RbCdZrF7 in Cmcm by DFT (r2SCAN) -> computed band-gap energy 6.13 eV
Rb$_{3}$Pa$_{3}$TiS$_{8}$ in R$\bar{3}$m by r2SCAN+rVV10 -> computed band-gap energy 0.09 eV
orthorhombic ordered Rb0.5Li0.5NH2 in Pnma by hybrid DFT (HSE06) -> computed band-gap energy 4.11 eV
CaLa$_{2}$Ni$_{8}$Pt in R$\bar{3}$m by DFT (r2SCAN) -> computed band-gap energy 0.00 eV
ZrV2O7 in Pa-3 by GW (G₀W₀@r2SCAN) -> computed band-gap energy 4.65 eV [measured: optical gap 2.05 eV (ceramic, 298 K, UV-vis absorption)]
La$_{2}$NiIr$_{3}$Ga$_{4}$ in P$\bar{4}$m2 by DFT (r2SCAN) -> computed band-gap energy 0.00 eV
Na$_{2}$SiO$_{2}$(OH)$_{2}$·4H$_{2}$O in P$\bar{1}$ by r2SCAN+rVV10 -> computed band-gap energy 5.13 eV
LaCoNiH$_{6}$ in P$\bar{6}$m2 by hybrid DFT (HSE06) -> computed band-gap energy 0.00 eV
FrNiP$_{3}$O$_{9}$ in R32 by hybrid DFT (HSE06) -> computed band-gap energy 6.21 eV
Bi$_{4}$V$_{2}$O$_{11}$ in P1 by hybrid DFT (HSE06) -> computed band-gap energy 4.02 eV
RbAlAs$_{2}$O$_{7}$ in P$\bar{1}$ by DFT (r2SCAN) -> computed band-gap energy 4.20 eV
Yb2CoRuO6 in P-1 by r2SCAN+U -> computed band-gap energy 0.00 eV
CrMn3Ga2C2 in P3m1 by DFT (r2SCAN) -> computed band-gap energy 0.00 eV
Nb$_{2}$Te$_{3}$ in P2$_{1}$/m by hybrid DFT (HSE06) -> computed band-gap energy 0.00 eV
C$_{20}$H$_{14}$ClNO$_{3}$ in P$\bar{1}$ by hybrid DFT (HSE06) -> computed band-gap energy 3.38 eV
ZrNi$_{2}$Ge$_{2}$ in P4/nmm by DFT (r2SCAN) -> computed band-gap energy 0.00 eV
K$_{2}$CuAuCl$_{6}$ in I4/mmm by hybrid DFT (HSE06) -> computed band-gap energy 0.51 eV
Sn$_{5}$Se$_{4}$S in C2/m by r2SCAN+rVV10 -> computed band-gap energy 0.00 eV
Sr$_{3}$Mn$_{2}$Cu$_{2}$As$_{4}$ in P$\bar{3}$m1 by DFT (r2SCAN) -> computed band-gap energy 0.15 eV
Ba$_{2}$FeInO$_{5}$ in Cmc2$_{1}$ by hybrid DFT (HSE06) -> computed band-gap energy 3.89 eV
neodymium hydroxychloride in P2$_{1}$/m by GW (G₀W₀@r2SCAN) (remark: 4f levels left out) -> computed band-gap energy 7.91 eV
CsNaPdAs2 in Cmcm by r2SCAN+rVV10 -> computed band-gap energy 0.80 eV
Na$_{2}$AlVF$_{7}$ in Imma by hybrid DFT (HSE06) -> computed band-gap energy 3.46 eV
CsTlThTe$_{3}$ in P2$_{1}$/m by r2SCAN+rVV10 -> computed band-gap energy 1.18 eV
LiPuAg2Sb2 in P-3m1 by hybrid DFT (HSE06) -> computed band-gap energy 0.00 eV
cubic cesium strontium chloride by hybrid DFT (HSE06) -> computed band-gap energy 6.41 eV
Ba$_{2}$Cu$_{2}$NpS$_{5}$ in C2/m by hybrid DFT (HSE06) -> computed band-gap energy 1.59 eV
monoclinic C12H9EuN2O8 in Cc by hybrid DFT (HSE06) -> computed band-gap energy 1.84 eV
Tl8HfMo6O24 in C2/m by hybrid DFT (HSE06) -> computed band-gap energy 4.41 eV
Ni$_{2}$Rh$_{2}$AsP in P4mm by hybrid DFT (HSE06) -> computed band-gap energy 0.00 eV
Ba$_{3}$Ru$_{4}$Ga$_{4}$ in I$\bar{4}$3m by DFT (r2SCAN) -> computed band-gap energy 0.00 eV
Hf$_{4}$CoAu in P4/mmm by DFT (r2SCAN) -> computed band-gap energy 0.00 eV